Calculated properties

Ge3Sc5 (space group P6_3/mcm, hexagonal), (10-11) slab, half a plane of Sc termination above Ge, Sc, ScGe, Sc, Ge and 2 Sc
functional: r2SCAN meta-GGA
surface energy σ: 1.62 J/m2

Hf4N5Sc (space group R-3m, rhombohedral), (10-11) slab, half a plane of Sc termination above N
functional: r2SCAN meta-GGA
work function: 3.44 eV

H12K2N6Sn (space group R-3, rhombohedral), substitutional Eu impurity at the K site (Eu_K), in equilibrium with the host's decomposition products
functional: r²SCAN with HSE06 band edges
remark: further charges may be stable
formation energy at the VBM for charge state +2: -3.20 eV
formation energy at the VBM for charge state +1: -2.30 eV
formation energy at the VBM for charge state 0: 1.37 eV

ordered CuAlTe0.5Se1.5 (space group C2, monoclinic), (001) slab, Cu termination above Te and, on the other side, Se termination above Al
functional: r2SCAN meta-GGA
surface energy averaged over both terminations: 0.42 J/m2
mean tensile surface stress averaged over in-plane directions: 0.3 N/m

CsHoZnTe3 (space group Cmcm), Er on Ho's site, in the growth that favours it most
functional: r²SCAN+rVV10 with HSE06 band edges
E_form (EF at midgap): -0.01 eV

B-O5Ta2 (space group C2/c, monoclinic), substitutional Ga impurity at the Ta site (Ga_Ta)
functional: HSE06 hybrid DFT
remark: further charges may be stable
free-to-bound emission linewidth at 300 K (electron capture in charge state -1): 0.82 eV

Ge5Te6 (space group C2/m, monoclinic), (131) slab, Ge3Te3 (out of Ge5Te6) termination above Ge5Te6 and, on the other side, Ge2Te3 (out of Ge5Te6) termination above Ge5Te6
functional: r²SCAN+rVV10
surface energy averaged over both terminations: 0.36 J/m2
mean tensile surface stress averaged over in-plane directions: 0.2 N/m

marcasite-type RuSb2 (space group Pnnm, orthorhombic), (001) slab, half a plane of RuSb2 termination above RuSb2
functional: r2SCAN meta-GGA
outward displacement of the outermost Ru atoms relative to the slab centre: -0.11 angstrom
outward displacement of the outermost Sb atoms relative to the slab centre: -0.02 angstrom

Ni2S6Ta9 (space group P-62m, hexagonal), dilute substitutional B impurity at the S site (B_S)
functional: r2SCAN meta-GGA
solution enthalpy at the solid solubility limit: 1.94 eV
change in volume on solute incorporation: -5.0 Å³ per solute atom

O11Ta2W2 (space group R-3m, rhombohedral)
functional: r²SCAN+rVV10
ΔHf: -2.65 eV per atom

Cl3I (space group P2_1/c, monoclinic), small electron polaron
functional: r²SCAN+rVV10
energy gain upon self-trapping: 0.67 eV
Ec − Et: 1.63 eV
lattice distortion energy: 0.96 eV
hopping barrier: 0.38 eV

Sr2BiIrO6 (space group P21/c), (001) surface, ending in 2 O over BiIr
functional: r2SCAN meta-GGA
work function: 4.63 eV

OSc3Zn (space group Pm-3m, cubic), (110) slab, half a plane of Sc termination above ScZnO
functional: r2SCAN meta-GGA
scalar surface stress ½ Tr f (positive if tensile): 2.0 N/m

Co2GaTi (space group Fm-3m, cubic), (111) slab, half a plane of Co termination above Ti
functional: r2SCAN meta-GGA
work function: 3.74 eV

Cu2In2SeS3 (space group C2), S vacancy, site 4c at 0.25 0.74 0.72, in the growth that favours it most
functional: r²SCAN with HSE06 band edges
E_form (EF at midgap): 1.08 eV

B2O3-II, interstitial H atom (H_i)
functional: r²SCAN with HSE06 band edges
(+/−) defect level above the top of the valence band: 5.30 eV
(+/−) defect level below the bottom of the conduction band: 5.34 eV